{"formula": "the gas-phase dissociation MoCl3(OiPr)⁻ → MoCl3 + OiPr⁻", "xc": "ωB97M-V//ωB97X-D3(BJ)", "remark": "not checked against measurements", "ΔE_diss(0 K) [eV]": 4.08}
{"formula": "F on O's site in amorphous In-Ga oxide (In:Ga = 1:1)", "case": "at an O site originally bonded to Ga at 1.98 Å, Ga at 2.04 Å, In at 2.16 Å, In at 2.54 Å, Fermi level at the conduction band minimum, against ½F2 and ½O2", "xc": "r²SCAN", "remark": "a learned potential made the glass; not checked against measurements; one site in one model", "energy required to form the defect in charge state +1 [eV]": -0.94}
{"formula": "wz-AlN:Be,Hf with 4.17% Be and 4.17% Hf as percentages of all cation sites", "case": "unstressed, disorder represented by a single Al₄₄Be₂Hf₂N₄₈ quasirandom cell", "xc": "r2SCAN+rVV10", "remark": "this method missed its lab check", "electronic dielectric constant in the basal plane": 4.34, "out-of-plane optical dielectric constant (parallel to c)": 4.56}
{"formula": "non-crystalline In–Ga–Zn oxide with [In]:[Ga]:[Zn] = 1:3:6", "case": "O atom (neighbours Zn at 1.93 Å (which has 3 O), Zn at 1.97 Å (4 O), Zn at 2.02 Å (4 O), Zn at 2.16 Å (4 O); 5.0 Å from the defect) at an O vacancy holding one H (charge 0; as H on metal; the missing O was bonded to 1 Ga and 3 Zn; nearest metals Ga at 1.8 Å, Zn at 2.0 Å, Zn at 2.0 Å, Zn at 2.6 Å and In at 3.3 Å)", "xc": "LAK on r2SCAN geometries", "remark": "a learned potential made the glass; this form is never the stable one in HSE06", "s-like net spin within the atom's PAW radius [electrons]": 0.007, "p component of the local spin magnetization in the PAW sphere [electrons]": 0.064}
{"formula": "a-SiO₂ with an OH site density of 4.1 sites/nm²", "case": "reaction Mo(CO)6 → Mo(CO)5* + CO at a full inhibitor layer of acetic acid (bound by AcOH + OH* → C2H3O2* + H2O; 3.4 per nm²), less one molecule per cell,, surface cell area 1.45 nm², p = 10 Pa", "xc": "transition-state theory on optB88-vdW//r2SCAN+rVV10", "remark": "not checked against measurements; one patch of a glass that a learned potential made; the slab has a lower form; with estimated vibrations", "lg(r_net / s⁻¹) per site, competing pathways excluded, T = 150 °C": -6.3, "lg(r_net / s⁻¹) per site, competing pathways excluded, T = 250 °C": -5.0, "lg(r_net / s⁻¹) per site, competing pathways excluded, T = 350 °C": -4.1}
{"formula": "bare Cu(111)", "case": "reaction C3H7Cl2Si* + H2 → C3H8Cl2Si + H* at a full inhibitor layer of trichloro(propyl)silane (bound by Si(nPr)Cl3 → SiC3H7Cl2* + Cl*; 2.0 per nm²), 1.48 nm² cell, gas at 10 Pa", "xc": "transition-state theory on rev-vdW-DF2//r2SCAN+rVV10", "remark": "r2SCAN+rVV10 missed its lab check on layers' densities and losses", "lg(r_net / s⁻¹) per site, competing pathways excluded, T = 150 °C": -4.8, "lg(r_net / s⁻¹) per site, competing pathways excluded, T = 250 °C": -3.4, "lg(r_net / s⁻¹) per site, competing pathways excluded, T = 350 °C": -2.4, "lg(r_net / s⁻¹) per site, competing pathways excluded, T = 450 °C": -1.6}
{"formula": "amorphous InGaZnO4 (cooled at 270 K/ps)", "case": "O atom (of those within 4 Å) whose 1s level changes most at an O vacancy (charge +2)", "xc": "r2SCAN with a full core hole", "remark": "such values missed their lab check; a learned potential made the glass; some sites aren't minima in HSE06; some sites include a lasting rearrangement of the glass", "avg. O K-edge XAS ΔE_onset (16 sites, ref. same atom without defect) [eV]": -0.28, "shift in the O K-edge onset energy relative to the same atom in the defect-free structure, lowest value among 16 sites [eV]": -1.40, "chemical shift of the O K absorption edge onset relative to the same atom with no defect (top of the range over 16 sites) [eV]": 0.70, "spread (1 s.d.) of the X-ray absorption onset shift at the oxygen K edge among 16 sites [eV]": 0.62, "O K-edge onset shift relative to the same atom without the defect, averaged over the 3 sites bonded to 1 In and 2 Ga [eV]": -0.33, "shift of the onset of the O K-edge absorption (relative to the same atom without the defect, mean over the 4 sites where it's bonded to 1 In, 1 Ga and 2 Zn) [eV]": -0.08}
{"formula": "polar orthorhombic (Pca21) ZrO2 with Ce on 6.25% of the cation sites", "case": "(111) film at -1% biaxial strain, one quasi-random Zr30Ce2O64 cell, single domain, axis 1 the long one and 3 along the polarization as counted from fluorite", "xc": "LDA", "remark": "not checked against measurements", "elastic constant C11 [GPa]": 408, "elastic constant C22 [GPa]": 396, "elastic constant C33 [GPa]": 371, "elastic constant C23 [GPa]": 140, "elastic constant C13 [GPa]": 141, "elastic constant C12 [GPa]": 178}
{"formula": "aqueous conversion of [Cu(H3SiO4)(OH)(H2O)3] (square pyramidal, doublet, ligand bound by 1 O, protonated at O ×3) to [Cu(H2SiO4)(H2O)2] (square planar, doublet, ligand bound by 2 O, protonated at O ×2)", "case": "balanced by liquid water; ligand, in any protonation state: silicate", "xc": "LC-ωPBE-D3(BJ)/SMD//B3LYP-D4 with no outer waters", "remark": "not checked against measurements", "standard Gibbs energy difference (products − reactants) at 25 °C [kJ mol⁻¹]": 0.0}
{"formula": "a-GaZnO (Ga:Zn = 1:1)", "case": "Zn atom (neighbours O at 1.87, 1.96, 2.01 and 2.07 Å; nearest metal Ga at 2.76 Å; 3.25 Å from the defect) at interstitial H (charge 0; as H on metal; nearest metals Zn at 1.8 Å, Zn at 1.9 Å, Zn at 3.0 Å, Ga at 3.2 Å and Zn at 3.3 Å)", "xc": "r²SCAN", "remark": "a learned potential made the glass; the structure isn't a minimum in HSE06; this form is never the stable one in HSE06", "s-like net spin within the atom's PAW radius [electrons]": -0.001, "p component of the local spin magnetization in the PAW sphere [electrons]": -0.001, "spin-up minus spin-down d occupation in the atom's PAW sphere [electrons]": 0.006}
{"formula": "dissociative (e,2e) reaction of gas-phase HNiPr₂ leading to neutral (CH₃)₂CHNHCH(CH₂)CH₃ and the H⁺ ion", "case": "parent molecule: diisopropylamine", "xc": "r2SCAN-D4//ωB97X-D3(BJ)", "thermochemical onset at 0 K [eV]": 17.69}
{"formula": "zincblende SiC", "case": "Ir_Si, [defect] = 1×10²⁰ cm⁻³, q = +1, ignoring scattering from mobile carriers", "xc": "PBEsol (partly with r2SCAN force constants) + T-matrix and Boltzmann transport", "remark": "the same calculation in r2SCAN missed its lab check on dopants that give free carriers; the defect's scattering is probably a little low; from a small supercell, whose images affect the defect strongly", "suppression of the phonon thermal conductivity at 300 K [%]": 67, "300 K thermal resistivity rise due to defects [m K/kW]": 4.1}
{"formula": "interstitial O at the Σ7 (321)[-111] symmetric tilt grain boundary in bcc W", "case": "one O atom per 0.38 nm² of boundary, pulled along its normal at 0 K with the lateral lattice held, 60-site bicrystal 5.5 Å across at its narrowest with boundaries 13 Å apart, strain counted from the clean bicrystal's length, tension positive", "xc": "r²SCAN", "remark": "not fully relaxed", "tensile stress at 11.25% strain [GPa]": 18.7, "tensile stress at 12% strain [GPa]": 17.0}
{"formula": "F on O's site in a stack of amorphous SiO2 between TaN(001) electrodes with 4.0 more O per nm²", "case": "2.5 Å from the electrode's outer plane at interface 1, at a site bonded to 1 Si + 1 Ta, 8.0×10¹³ per cm²", "xc": "PBEsol", "remark": "one site in one model; not checked against measurements", "ΔEf at the gate-electrode Fermi level, F₂ and O₂ molecules as references [eV]": 0.29}
{"formula": "phosphosilicate glass (P/Si molar ratio 0.125, simulated as Si₃₂P₄O₇₄)", "case": "reaction P-O + HCl → P-Cl + H-O of one molecule with one P-O bond, for one 1.58 Å P–O bond chosen for a low-energy transition state, attacked P bonded to 4 O, leaving O bonded to 1 P and 1 Si with a bond angle of 137°", "xc": "rev-vdW-DF2 on r2SCAN+rVV10 geometries", "remark": "not checked against measurements; the glass is a bond-switching model", "energy of the pre-reaction complex relative to the gas-phase molecule and the bare glass [eV]": -0.08}
{"formula": "zircon-type ZrSiO₄", "case": "V_Si, charge -4, atom: O with 2 Zr at 1.90 to 2.01 Å, 1.8 Å from the defect", "xc": "r²SCAN", "net Bader charge on O in the ground state [e]": -1.16, "Δq_Bader(O) relative to the pristine bulk [e]": 0.32}
{"formula": "Hf₀.₅Zr₀.₅O₂ in the polar orthorhombic Pca2_1 structure with Y replacing 6.25% of the cations and O vacancies on 1.56% (compensating) and 1.56% (uncompensated) of the O sites", "case": "no applied stress, random alloy modelled by one Hf₁₅Zr₁₅Y₂O₆₂ SQS, single-domain, axis convention: 1 the longest axis, 3 parallel to P on the fluorite-referenced branch", "xc": "r²SCAN", "remark": "not checked against measurements", "piezoelectric tensor component d33 [pm/V]": -2.2, "piezoelectric tensor component d31 [pm/V]": -2.8, "piezoelectric tensor component d32 [pm/V]": -2.4, "piezoelectric tensor component d15 [pm/V]": -3.5, "piezoelectric tensor component d24 [pm/V]": 6.9, "clamped-film piezoelectric coefficient d33,f along c [pm/V]": -3.76}
{"formula": "monoclinic ZrO2", "sg": "P21/c", "case": "interstitial H, charge 0, spin 1/2, about C1 symmetry, nucleus: Zr with 7 O at 2.08 to 2.26 Å, 3.24 Å from the atom with the most spin", "xc": "r2SCAN on HSE06 geometries", "remark": "hardly checked against measurements for such a metal; this charge is never the stable one; the orbital term is left out, and may be large; the isotropic part lacks core polarization; in a test radical the isotropic part was over 25% off the all-electron value", "anisotropic component (A∥ − A_iso)/2 of the ⁹¹Zr hyperfine tensor [MHz]": -5.43}
{"formula": "initially clean InP(110) with 0.7 adsorbed HF molecules per nm²", "case": "lateral cell area of 1.47 nm²", "xc": "r2SCAN+rVV10", "remark": "from a provisional projection", "initial-state average ICOHP of the back bonds to In left unbroken, for surface P that gains 1 added H neighbours [eV]": -4.80, "final-state average ICOHP of the unbroken back bonds to In of surface P atoms having 1 added H neighbors [eV]": -4.25}
{"formula": "reaction Ru(tmm)(CO)3* → Ru(CH2C(CH)CH2)(CO)3* + H* on Ru(0001) precovered with 3.8 NH per nm²", "case": "1.59 nm² cell, tmm: trimethylenemethane", "xc": "harmonic transition-state theory on optB88-vdW//rev-vdW-DF2", "remark": "the same calculation in rev-vdW-DF2 missed its lab check on clean surfaces' barriers; may be too fast, as any rise to the separated fragments isn't counted", "base-10 logarithm of the reaction probability per incident gas molecule at 300 °C, if not blocked by the layer": 0.0}
{"formula": "K₂Hg₇", "sg": "P3̄m1, No. 164", "case": "cell and coordinates from the r²SCAN meta-GGA", "xc": "r²SCAN", "Sharvin conductance per unit area through the (0001) plane [×10¹⁵ S/m²]": 0.285, "Sharvin conductance per unit area through the (101̄0) plane [×10¹⁵ S/m²]": 0.300, "Sharvin conductance per unit area through the (112̄0) plane [×10¹⁵ S/m²]": 0.307, "Sharvin conductance per unit area through the (101̄1) plane [×10¹⁵ S/m²]": 0.313}
{"formula": "reaction CH₂OH(a) → CHOH(a) + H(a) on Al-terminated γ-TiAl(110)", "xc": "optB88-vdW//rev-vdW-DF2", "remark": "not checked against measurements", "ΔE_rxn (species adsorbed separately) [eV]": -0.05}
{"formula": "H₃PO₄-promoted Si–O bond cleavage by water in the tin silicate cluster Si(OH)₃-OSn(OH)₃ in aqueous solution", "case": "3 additional explicit water molecules, 1 M etchant, associative mechanism", "xc": "LC-ωPBE-D3(BJ)/SMD//B3LYP-D4", "remark": "this method missed its lab check; includes the metal's uptake of water; the metal may hold too few waters; forms with a further bridge, which can be much lower, were left out", "relative Gibbs energy of TS4 (Si-O bond breaking, 25 °C, separated reactants set to zero) [kJ mol⁻¹]": 10.4, "ΔG of the product complex vs. separated reactants (25 °C) [kJ mol⁻¹]": -54.9}
{"formula": "a-GaZnO (Ga:Zn = 2:1)", "case": "O atom (bonded to 2 Ga and 1 Zn; 3.68 Å from the defect) at an O vacancy holding one H (charge +1; as H on metal; the missing O was bonded to 2 Ga and 1 Zn; nearest metals Ga at 1.8 Å, Zn at 2.0 Å, Ga at 2.5 Å, Zn at 3.1 Å and Ga at 3.3 Å)", "xc": "r²SCAN", "remark": "not checked against measurements; a learned potential made the glass; without the cell's charged background, about 0.2 eV higher per unit of positive charge; with the core hole its sign may differ", "ΔEB(O 1s, initial state) with respect to the pristine-film O average [eV]": 0.19, "ΔEB(O 1s, initial state) with respect to the same site in the defect-free cell [eV]": -0.11}